Simulation summary

Crystal; Case; Method; Remark; Result
Pca2_1 ZrO2 (001) slab in vacuum (6 cation layers); polar axis c, 1×2 cell, with 2 × (OH⁻ added on the positive face and H⁺ added on the negative face), doped with 1 Ge for Zr per 53 Å² cell, dopants in the outermost cation layer at the polarization's positive face; r²SCAN+rVV10; not checked against measurements; Ge doping energy ΔE with uptake of GeO2 (rutile) and release of ZrO2 (monoclinic) -0.378 eV per Ge
TiC(100) (clean surface); butanethiol adsorbed, 1.21 nm² cell; transition-state theory on rev-vdW-DF2//r²SCAN+rVV10; not checked against measurements; "Arrhenius activation energy of molecular desorption at 250 °C 0.85 eV; log10 of the molecular desorption rate constant in s⁻¹ at 150 °C 7.3; log10 of the molecular desorption rate constant in s⁻¹ at 250 °C 9.3; log10 of the molecular desorption rate constant in s⁻¹ at 350 °C 10.6; log10 of the molecular desorption rate constant in s⁻¹ at 450 °C 11.5"